First-principles data

orthorhombic Li2SO4 [Cmcm], neutral O monovacancy (V_O) (3-fold site), calculated in a cell of 42 atoms | DFT-PBEsol | computed maximum bandgap in the neighbourhood of the Fermi energy: 5.674 eV | computed HOMO-LUMO gap: 5.674 eV
trigonal Nb2W2STe7 [P3m1], neutral Nb-on-W antisite (Nb_W) (next to 3 S and 3 Te), 36-site supercell, all Δμ = 0 relative to the elemental phases | DFT-HSE06 (remark: doubtful: it includes the strain energy of another functional's geometry) | formation enthalpy: -1.80 eV
hexagonal CaP [P-62m] | DD-r2SCANH | computed maximum bandgap in the neighbourhood of the Fermi energy: 1.316 eV | computed HOMO-LUMO gap: 1.316 eV
tetragonal ScTi2PtN(100) slab [I4/mcm], 8.5 Å thick | DFT-HSE06 | mean density of states in a window of roughly ±0.2 eV centred on E_F: 0.261 states/eV per atom
InAl5N3P3 [P3m1], Ge substituting for P (next to 3 Al and 1 In), 1 in 12 | r2SCAN-L (remark: doubtful: it includes the strain energy of another functional's geometry) | substitution energy E_sub: 1.87 eV
β-BiTaO4, Cd replacing Bi (Cd_Bi) (site 1 of 2), 1-in-4 replacement | mBJ | total magnetic moment per cell: 1 μB | maximum site-projected spin moment: 0.262 μB
HfGeO4 [Cmmm], neutral Ge vacancy, 24-atom cell | DFT-r2SCAN | computed maximum bandgap in the neighbourhood of the Fermi energy: 2.842 eV | computed HOMO-LUMO gap: 0.583 eV
rhombohedral BaSrMgPd [R3m] | DFT-PBEsol | bulk modulus: 19 GPa
Zr3Ru2Si4 [C2/m], (010) surface, 6.0 Å film | DFT-HSE06 | mean density of states in a window of roughly ±0.2 eV centred on E_F: 0.495 states/eV per atom
Ru2CoCuAl4, (110) film, about 8 Å thick | DFT-PBEsol | net magnetic moment μ: 0.00 μB/atom
PtSi, film with its surfaces parallel to the (100) planes, roughly 8 Å in thickness, outermost Si sites occupied by Al | DFT-PBEsol | average nearest-neighbor distance: 2.410 Å | thickness t measured between outermost atomic centres: 7.417 Å | separation between a replacement atom and the closest atom in the rest of the thin film: 2.436 Å
trigonal Sc3RhGa3Si2 [P31m], Mg replacing Sc (Mg_Sc), 1-in-9 replacement | DFT-r2SCAN | mean density of states in a window of roughly ±0.4 eV centred on E_F: 0.277 states/eV per atom
rhombohedral Ca2LaZn2Ga2(11-20) slab [R-3m], 6.6 Å thick | DFT-PBEsol | γ_surf: 1.03 J m-2
rhombohedral Ta4Mo3 [R-3m] | DFT-HSE06 | mean density of states in a window of roughly ±0.2 eV centred on E_F: 0.609 states/eV per atom
tetragonal PdNi4Cu4(100) slab [I4/mmm], 7.6 Å thick | DFT-HSE06 | mean density of states in a window of roughly ±0.2 eV centred on E_F: 0.236 states/eV per atom | spin polarisation near the Fermi level: 13.48 % | maximum site-projected spin moment: 0.908 μB
triclinic FeCl3 [P1] | vdW-DF-C09 | computed maximum bandgap in the neighbourhood of the Fermi energy: 0.944 eV | computed HOMO-LUMO gap: 0.944 eV
orthorhombic Co3PdNi(010) slab [Cmcm], 11.2 Å thick | DFT (LDA) | mean density of states in a window of roughly ±0.2 eV centred on E_F: 0.961 states/eV per atom | spin polarisation near the Fermi level: -63.08 % | maximum site-projected spin moment: 1.721 μB
Ta7Ir [Pm-3], neutral O interstitial, 32-atom cell, Ir-rich | DFT-HSE06 (remark: doubtful: it includes the strain energy of another functional's geometry) | formation enthalpy: -2.05 eV
1T-NbSe2 | DFT (LDA) | mean density of states in a window of roughly ±0.4 eV centred on E_F: 0.543 states/eV per atom
Mg6Se4TeS [Cm] | DFT-PBEsol | aggregate compressional wave velocity V_P: 4.542 km s⁻¹ | polycrystalline shear wave velocity: 2.139 km s⁻¹ | Debye temperature from elastic constants: 240.2 K
rutile VO2 [P42/mnm], S replacing O (S_O), 1-in-16 replacement | r2SCAN-L | mean density of states in a window of roughly ±0.4 eV centred on E_F: 0.325 states/eV per atom | spin polarisation near the Fermi level: 94.02 % | total magnetic moment per cell: 8 μB | maximum site-projected spin moment: 1.327 μB
monoclinic MnSe2O5(001) slab [C2/c], 5.1 Å thick | DFT-r2SCAN | net magnetic moment μ: 0.62 μB/atom
tetragonal SrAg2GeSi [I4mm], As replacing Si (As_Si), 1-in-5 replacement | DFT-r2SCAN | unit cell dimension a: 4.421 Å | cell length c: 10.75 Å | avg. dopant–NN distance (5 neighbors): 2.718 Å | relative change in volume per atom: 1.050 %
orthorhombic Ba3CaMg(001) slab [Cmcm], 6.2 Å thick | DFT-r2SCAN | average nearest-neighbor distance: 3.680 Å | film thickness measured between the outermost atomic centers: 3.470 Å | shortest interatomic distance: 3.560 Å